Computed values

compound  symmetry  system  functional  remark  ΔE_sub [eV]
SnPtS4  P-3m1  iodine atom occupying a sulfur lattice site (next to 3 Pt), 1 in 16  r2SCAN+D3(BJ)  -  1.11
δ′-niobium(III) nitride  -  bismuth atom occupying a niobium lattice site, 1 in 18  GGA-PBE  -  6.35
ordered Cd0.25Zn0.75S0.75Se0.25  R3m  gallium atom occupying a cadmium lattice site, 1 in 4  SevenNet-l3i5 (machine-learned potential)  -  -0.02
NbSSe  -  tellurium atom occupying a selenium lattice site in a sheet, 1 in 12  GGA-PBEsol  -  0.65
LaSc2RuO6  R3  phosphorus atom occupying an oxygen lattice site (3-fold site), 1 in 24  GGA-PBEsol  -  4.20
FeCu4Al5  P4/mmm  Co substituting for Fe, 1 in 4  PET-OMat-S (machine-learned potential)  -  -0.36
ordered W0.25Mo0.75S2  Pmm2  rhenium atom occupying a molybdenum lattice site (site 3 of 3), 1 in 6  GGA-PBE  doubtful: it includes the strain energy of another functional's geometry  1.80
BN  -  O substituting for N in a sheet, 1 in 16  r2SCAN+D3(BJ)  -  2.00
Ti4Sb3  I-43d  cadmium atom occupying an antimony lattice site, 1 in 12  GGA-PBEsol  -  1.36
HfWN2  P-6m2  oxygen atom occupying a nitrogen lattice site, 1 in 18  r²SCAN  doubtful: it includes the strain energy of another functional's geometry  -0.37
Si3CSn2  P3m1  Bi substituting for Si (next to 1 Si and 3 Sn), 1 in 12  LAK  doubtful: it includes the strain energy of another functional's geometry  2.23
ordered Hf0.5Zr0.5N  P4/mmm  vanadium atom occupying a hafnium lattice site, 1 in 8  SevenNet-l3i5 (machine-learned potential)  -  2.22
Ga2Al2SbAs3  C2  Si substituting for Al (next to 4 As), 1 in 12  r²SCAN  doubtful: it includes the strain energy of another functional's geometry  2.27
ZnSiN2 (zinc silicon nitride)  R3m  boron atom occupying a silicon lattice site, 1 in 7  GGA-PBEsol  -  1.40
LiCa2Tl  Fm-3m  germanium atom occupying a thallium lattice site, 1 in 8  PET-MAD-S 1.6 (machine-learned potential)  -  -0.33
ordered Zr0.5Hf0.5Si  P2_1/m  indium atom occupying a silicon lattice site (next to 3 Hf, 2 Si and 4 Zr), 1 in 16  r²SCAN  doubtful: it includes the strain energy of another functional's geometry  1.91